Simulation summary

When a Ca<sub>In</sub> center in φ-AgIn<sub>2</sub> [I4/mcm] (substituted fraction x = 1/16) is calculated with DFT (r2SCAN), the average nearest-neighbor distance at the 15-coordinate dopant site is 3.432 Å and the per-atom volume change ΔV/V<sub>0</sub> is 0.783 %.

When a Sc<sub>Y</sub> center (15-fold site) in Co<sub>12</sub>P<sub>7</sub>Y<sub>2</sub> [P-6] (substituted fraction x = 1/4) is calculated with DFT (r2SCAN), the average nearest-neighbor distance at the 15-coordinate dopant site is 2.864 Å.